Calculated properties

Q: What does r2SCAN on r2SCAN+rVV10 geometries give for a freestanding (001)-oriented Hf<sub>0.5</sub>Zr<sub>0.5</sub>O<sub>2</sub> thin film 6 cation layers thick, cut from the ferroelectric orthorhombic Pca2_1 phase (polar axis c, Hf and Zr in alternate planes, 1×2 cell, with 2 × (OH⁻ added on the positive face and H⁺ added on the negative face), doped with 1 La for Hf and 1 F for O per 53 Å² cell, dopants in the outermost cation layer at the polarization's negative face) (remark: not checked against measurements)?
A: The solution energy (taking up hexagonal La2O3 and HF and giving off monoclinic HfO2 and H2O) is -2.737 eV per La.